Computed values

HSE06 + Boltzmann transport with a constant mean free path run on IrIn3 [P42/mnm], r2SCAN structure (remark: the same calculation in r2SCAN missed its lab check; the mean Hall coefficient's sign depends on the scattering that is assumed) finished: ordinary low-field Hall coefficient RH for B ∥ a at 295 K (negative for electrons) = 15.0 ×10⁻¹⁰ m³/C, ordinary Hall coefficient R0 in the low-field limit (T = 295 K, H ∥ c, negative for electrons) = -20.4 ×10⁻¹⁰ m³/C, orientationally averaged weak-field ordinary Hall coefficient at 295 K = 3.23 ×10⁻¹⁰ m³/C
r²SCAN + Boltzmann transport with a constant relaxation time run on CaAuGa [#62], structure optimized with r2SCAN, axes chosen so that c > a > b (remark: this method missed its lab check on Hall coefficients for a constant mean free path; the mean Hall coefficient's sign depends on the scattering that is assumed) finished: ordinary low-field Hall coefficient RH for B ∥ a at 295 K (negative for electrons) = 4.43 ×10⁻¹⁰ m³/C, initial slope dρ_H/dB of the ordinary Hall resistivity for B ∥ b at 295 K (negative if electron-like) = -2.61 ×10⁻¹⁰ m³/C, ordinary Hall coefficient R0 in the low-field limit (T = 295 K, H ∥ c, negative for electrons) = 0.804 ×10⁻¹⁰ m³/C, orientationally averaged weak-field ordinary Hall coefficient at 295 K = 0.876 ×10⁻¹⁰ m³/C
r²SCAN with spin–orbit coupling + Boltzmann transport with a constant relaxation time run on Os2Al3 [#139], r2SCAN lattice parameters and atomic positions (remark: the same calculation in r2SCAN missed its lab check on Hall coefficients for a constant mean free path; so anisotropic that a polycrystal's value can lie far from the mean) finished: ordinary low-field Hall coefficient RH for B ∥ a at 295 K (negative for electrons) = 2.29 ×10⁻¹⁰ m³/C, ordinary Hall coefficient R0 in the low-field limit (T = 295 K, H ∥ c, negative for electrons) = 3.68 ×10⁻¹⁰ m³/C, orientationally averaged weak-field ordinary Hall coefficient at 295 K = 2.75 ×10⁻¹⁰ m³/C
HSE06 + Boltzmann transport with a constant mean free path run on AgAuZn2 [Fm-3m], r2SCAN structure (remark: the same calculation in r2SCAN missed its lab check) finished: ordinary Hall coefficient for ωcτ ≪ 1 at 295 K (RH < 0 for electrons) = 0.532 ×10⁻¹⁰ m³/C
LAK + Boltzmann transport with a constant relaxation time run on TaOsTe4 [#31], r2SCAN-optimized geometry with lattice parameters a < b < c (remark: the same calculation in r2SCAN missed its lab check on Hall coefficients for a constant mean free path; without dispersion, so weakly bound layers or chains may lie too far apart; so anisotropic that a polycrystal's value can lie far from the mean) finished: ordinary low-field Hall coefficient RH for B ∥ a at 295 K (negative for electrons) = 30.8 ×10⁻¹⁰ m³/C, initial slope dρ_H/dB of the ordinary Hall resistivity for B ∥ b at 295 K (negative if electron-like) = 14.7 ×10⁻¹⁰ m³/C, ordinary Hall coefficient R0 in the low-field limit (T = 295 K, H ∥ c, negative for electrons) = 11.3 ×10⁻¹⁰ m³/C, orientationally averaged weak-field ordinary Hall coefficient at 295 K = 18.9 ×10⁻¹⁰ m³/C
r²SCAN with spin–orbit coupling + Boltzmann transport with a constant mean free path run on Heusler Ni2HfSn, r2SCAN lattice parameters and atomic positions (remark: the same calculation in r2SCAN missed its lab check) finished: ordinary Hall coefficient for ωcτ ≪ 1 at 295 K (RH < 0 for electrons) = 3.19 ×10⁻¹⁰ m³/C
HSE06 + Boltzmann transport with a constant relaxation time run on KCu4Sb2 [#166], r2SCAN lattice parameters and atomic positions (remark: the same calculation in r2SCAN missed its lab check on Hall coefficients for a constant mean free path; the mean Hall coefficient's sign depends on the scattering that is assumed; so anisotropic that a polycrystal's value can lie far from the mean; numerically unsure, as it hardly conducts in one direction) finished: ordinary low-field Hall coefficient RH for B ∥ a at 295 K (negative for electrons) = -3.29 ×10⁻¹⁰ m³/C, ordinary Hall coefficient R0 in the low-field limit (T = 295 K, H ∥ c, negative for electrons) = 4.94 ×10⁻¹⁰ m³/C, orientationally averaged weak-field ordinary Hall coefficient at 295 K = -0.549 ×10⁻¹⁰ m³/C
HSE06 + Boltzmann transport with a constant mean free path run on Sc4Rh7Ge6 [#229], r2SCAN lattice parameters and atomic positions (remark: the same calculation in r2SCAN missed its lab check) finished: ordinary Hall coefficient for ωcτ ≪ 1 at 295 K (RH < 0 for electrons) = 3.42 ×10⁻¹⁰ m³/C
r²SCAN + Boltzmann transport with a constant relaxation time run on D019 WIr3, r2SCAN lattice parameters and atomic positions (remark: this method missed its lab check on Hall coefficients for a constant mean free path; a component's sign depends on the scattering that is assumed) finished: ordinary low-field Hall coefficient RH for B ∥ a at 295 K (negative for electrons) = 1.30 ×10⁻¹⁰ m³/C, ordinary Hall coefficient R0 in the low-field limit (T = 295 K, H ∥ c, negative for electrons) = 5.13 ×10⁻¹⁰ m³/C, orientationally averaged weak-field ordinary Hall coefficient at 295 K = 2.58 ×10⁻¹⁰ m³/C
r²SCAN + Boltzmann transport with a constant relaxation time run on Pd3Te2 [#63], r2SCAN-relaxed structure, a < c < b (remark: this method missed its lab check on Hall coefficients for a constant mean free path; a component's sign depends on the scattering that is assumed; so anisotropic that a polycrystal's value can lie far from the mean) finished: ordinary low-field Hall coefficient RH for B ∥ a at 295 K (negative for electrons) = 1.28 ×10⁻¹⁰ m³/C, initial slope dρ_H/dB of the ordinary Hall resistivity for B ∥ b at 295 K (negative if electron-like) = -0.197 ×10⁻¹⁰ m³/C, ordinary Hall coefficient R0 in the low-field limit (T = 295 K, H ∥ c, negative for electrons) = 1.51 ×10⁻¹⁰ m³/C, orientationally averaged weak-field ordinary Hall coefficient at 295 K = 0.865 ×10⁻¹⁰ m³/C
r²SCAN + Boltzmann transport with a constant mean free path run on LiGe [#141], r2SCAN lattice parameters and atomic positions (remark: this method missed its lab check) finished: ordinary low-field Hall coefficient RH for B ∥ a at 295 K (negative for electrons) = 5.76 ×10⁻¹⁰ m³/C, ordinary Hall coefficient R0 in the low-field limit (T = 295 K, H ∥ c, negative for electrons) = 1.07 ×10⁻¹⁰ m³/C, orientationally averaged weak-field ordinary Hall coefficient at 295 K = 4.20 ×10⁻¹⁰ m³/C
HSE06 + Boltzmann transport with a constant relaxation time run on Ba3Pb5 [#63], structure optimized with r2SCAN, axes chosen so that c > a > b (remark: the same calculation in r2SCAN missed its lab check on Hall coefficients for a constant mean free path) finished: ordinary low-field Hall coefficient RH for B ∥ a at 295 K (negative for electrons) = 6.50 ×10⁻¹⁰ m³/C, initial slope dρ_H/dB of the ordinary Hall resistivity for B ∥ b at 295 K (negative if electron-like) = 11.2 ×10⁻¹⁰ m³/C, ordinary Hall coefficient R0 in the low-field limit (T = 295 K, H ∥ c, negative for electrons) = -1.76 ×10⁻¹⁰ m³/C, orientationally averaged weak-field ordinary Hall coefficient at 295 K = 5.32 ×10⁻¹⁰ m³/C
r²SCAN + Boltzmann transport with a constant mean free path run on SrTl [#221], r2SCAN lattice parameters and atomic positions (remark: this method missed its lab check; the bands' parts of the mean Hall coefficient nearly cancel, so unequal scattering could change even its sign) finished: ordinary Hall coefficient for ωcτ ≪ 1 at 295 K (RH < 0 for electrons) = 0.587 ×10⁻¹⁰ m³/C
LAK + Boltzmann transport with a constant mean free path run on La3Cu4P4O2 [#139], r2SCAN lattice parameters and atomic positions (remark: the same calculation in r2SCAN missed its lab check; a component's sign depends on the scattering that is assumed; may not be converged; so anisotropic that a polycrystal's value can lie far from the mean) finished: ordinary low-field Hall coefficient RH for B ∥ a at 295 K (negative for electrons) = 14.3 ×10⁻¹⁰ m³/C, ordinary Hall coefficient R0 in the low-field limit (T = 295 K, H ∥ c, negative for electrons) = 3.43 ×10⁻¹⁰ m³/C, orientationally averaged weak-field ordinary Hall coefficient at 295 K = 10.7 ×10⁻¹⁰ m³/C
r²SCAN with spin–orbit coupling + Boltzmann transport with a constant mean free path run on TiSb2 (titanium diantimonide) [#140], r2SCAN lattice parameters and atomic positions (remark: the same calculation in r2SCAN missed its lab check) finished: ordinary low-field Hall coefficient RH for B ∥ a at 295 K (negative for electrons) = -66.6 ×10⁻¹⁰ m³/C, ordinary Hall coefficient R0 in the low-field limit (T = 295 K, H ∥ c, negative for electrons) = 29.5 ×10⁻¹⁰ m³/C, orientationally averaged weak-field ordinary Hall coefficient at 295 K = -34.6 ×10⁻¹⁰ m³/C
r²SCAN with spin–orbit coupling + Boltzmann transport with a constant relaxation time run on PtSn4 [#68], crystal structure from r2SCAN, cell edges c, a, b in order of increasing length (remark: the same calculation in r2SCAN missed its lab check on Hall coefficients for a constant mean free path; a component's sign depends on the scattering that is assumed) finished: ordinary low-field Hall coefficient RH for B ∥ a at 295 K (negative for electrons) = 2.00 ×10⁻¹⁰ m³/C, initial slope dρ_H/dB of the ordinary Hall resistivity for B ∥ b at 295 K (negative if electron-like) = 11.2 ×10⁻¹⁰ m³/C, ordinary Hall coefficient R0 in the low-field limit (T = 295 K, H ∥ c, negative for electrons) = 11.8 ×10⁻¹⁰ m³/C, orientationally averaged weak-field ordinary Hall coefficient at 295 K = 8.33 ×10⁻¹⁰ m³/C